Calculated properties

Formula	Symmetry	System	Method	Remark	Highest zone-center phonon [cm-1]
indium monobismuthide	P4/nmm	+2.25% shear strain between [100] and [001]	optB88-vdW	without LO-TO splitting	111